Calculated properties

An O atom (of a hydroxyl; neighbours Zn at 2.03 Å (which has 4 O), In at 2.19 Å (5 O), Zn at 2.42 Å (5 O); H at 0.977 Å; 0.98 Å from the defect) at interstitial H (charge +1; as a hydroxyl; nearest metals Ga at 2.3 Å, Zn at 2.5 Å, Zn at 2.5 Å, In at 2.6 Å and Zn at 2.7 Å) in InGaZnO4 in the amorphous state was studied in r2SCAN with a full core hole (remark: such values missed their lab check; a learned potential made the glass), where its O K-edge absorption onset shift relative to the same atom without the defect equals 2.24 eV and its O K-edge XAS centroid shift vs. the same atom in the defect-free structure equals 0.76 eV.